Within DD-r²SCANH with spin-orbit coupling, delafossite CuCoO<sub>2</sub> (No. 166) is found to have a calculated bandgap of 2.0 eV.
Within r²SCAN+U, Cu<sub>2</sub>V<sub>2</sub>F<sub>15</sub> (No. 2) is found to have a calculated bandgap of 0.5 eV.
Within hybrid DFT (HSE06), TlCoF<sub>6</sub> (No. 225) is found to have a calculated bandgap of 3.6 eV.
Within hybrid DFT (HSE06), CmHfTaO<sub>6</sub> (No. 2) is found to have a calculated bandgap of 5.1 eV.
SbPoCl (No. 186) was studied in hybrid DFT (HSE06), where its calculated bandgap equals 0.8 eV.
Within HSEsol, Cs<sub>2</sub>SbBr<sub>6</sub>Cl (No. 225) is found to have a calculated bandgap of 1.0 eV.
Within DFT (r2SCAN), CsLiMnTe2 (I-4m2) is found to have a calculated bandgap of 2.1 eV.
Within DFT (PBEsol), Ra2LaBiO6 (R-3) is found to have a calculated bandgap of 2.2 eV.
Within hybrid DFT (HSE06), Th(AsO<sub>4</sub>)Cl (No. 15) is found to have a calculated bandgap of 6.6 eV.
Within DD-r²SCANH with spin-orbit coupling, TlLaSe<sub>2</sub> (No. 166) is found to have a calculated bandgap of 2.4 eV.
HoAgSe<sub>2</sub> (No. 156) was studied in DFT (r2SCAN) (remark: 4f levels left out), where its calculated bandgap equals 2.1 eV.
Cs<sub>2</sub>Li<sub>4</sub>Te<sub>3</sub> (No. 139) was studied in G0W0 with spin-orbit coupling, where its calculated bandgap equals 3.8 eV.